Calculated properties

Task: estimate the r2SCAN result for Ir3RhTi4 (space group I4/mmm).
Answer: calculated energy gap including spin-orbit interaction 0.00 eV

Task: estimate the r2SCAN result for GaIrRuMn (space group F-43m).
Answer: calculated energy gap including spin-orbit interaction 0.00 eV

Q: What does r2SCAN give for AlTa4Ge (space group I422)?
A: The calculated energy gap including spin-orbit interaction is 0.00 eV.

Task: estimate the r2SCAN result for BiPd4As2 (space group P42/mnm).
Answer: calculated energy gap including spin-orbit interaction 0.00 eV

Task: estimate the r2SCAN result for Sc4BiN3 (space group P63/mmc).
Answer: calculated energy gap including spin-orbit interaction 0.00 eV

Task: estimate the HSE06 result for InHgI (space group P3m1).
Answer: calculated energy gap including spin-orbit interaction 0.00 eV

Task: estimate the r2SCAN result for CrHf6Te2 (space group P-62m).
Answer: calculated energy gap including spin-orbit interaction 0.00 eV

Task: estimate the r2SCAN result for OsCe3 (space group Pnma).
Answer: calculated energy gap including spin-orbit interaction 0.00 eV

Task: estimate the r2SCAN result for Y4SnC2Bi (space group P-6m2).
Answer: calculated energy gap including spin-orbit interaction 0.00 eV

Task: estimate the HSE06 result for RhPdSb4 (space group P21/c).
Answer: calculated energy gap including spin-orbit interaction 0.00 eV

Q: What does HSE06 give for SnAgLu (space group P-62m)?
A: The calculated energy gap including spin-orbit interaction is 0.00 eV.

Task: estimate the r2SCAN result for PtCoY3 (space group P21/c).
Answer: calculated energy gap including spin-orbit interaction 0.00 eV

Q: What does HSE06 give for BaAuAs (space group P63/mmc)?
A: The calculated energy gap including spin-orbit interaction is 0.00 eV.

Task: estimate the r2SCAN result for ZnIr2Sc (space group P4/mmm).
Answer: calculated energy gap including spin-orbit interaction 0.00 eV

Q: What does HSE06 give for Tl3BiTe (space group P21/m)?
A: The calculated energy gap including spin-orbit interaction is 0.00 eV.

Task: estimate the HSE06 result for SnZrSe2 (space group R-3m).
Answer: calculated energy gap including spin-orbit interaction 0.00 eV

Task: estimate the r2SCAN result for SnPd4Ba2Sb3 (space group P-4m2).
Answer: calculated energy gap including spin-orbit interaction 0.00 eV

Task: estimate the HSE06 result for Sr3Bi2 (space group R-3).
Answer: calculated energy gap including spin-orbit interaction 0.23 eV

Q: What does r2SCAN give for SnZn12Mg16 (space group Cm)?
A: The calculated energy gap including spin-orbit interaction is 0.00 eV.

Task: estimate the r2SCAN result for Al3Pt4Sr2Ge (space group P-4m2).
Answer: calculated energy gap including spin-orbit interaction 0.00 eV

Q: What does HSE06 give for In3AsS2 (space group Immm)?
A: The calculated energy gap including spin-orbit interaction is 0.00 eV.

Task: estimate the r²SCAN+rVV10 result for Bi4Y5As (space group I4/mmm).
Answer: calculated energy gap including spin-orbit interaction 0.00 eV

Task: estimate the r2SCAN result for TcTa2 (space group I4/mmm).
Answer: calculated energy gap including spin-orbit interaction 0.00 eV

Task: estimate the r2SCAN result for Al3Mn4W (space group P4/mmm).
Answer: calculated energy gap including spin-orbit interaction 0.00 eV